Computed values

BaLaZn4 (P6/mmm) by GGA-PBEsol => K0 41 GPa